otherwise H-saturated Si(110) surface, band of the symmetric Si-Cl stretch of Cl bonded to Si (one mode per cell) at the reacting site after the step SiH2Cl2(g) → SiHCl2* + H* (at two bonded surface atoms (bare Ge and bare Ge)), slab model with a cell area of 1.3 nm² by rev-vdW-DF2 (remark: the product may have lower forms) => ω_harm 494 cm⁻¹